MACE-MPA-0 (machine-learned potential) predicts that AgAlSe<sub>2</sub> (P3m1) (ε = +1.5% along [1-100], all other strain components zero) has an energy relative to the unstrained cell of 1.067 meV/atom and a uniaxial stress, positive in tension of 0.988 GPa.

CHGNet 0.3.0 (machine-learned potential) gives SrNiSi (P4/nmm) (-0.5% (001) biaxial strain) (remark: doubtful: it relaxed to a cell whose proportions differ from the given one's by over 8%) an energy relative to the unstrained cell of 0.154 meV/atom and a mean in-plane stress, positive in tension of -0.209 GPa.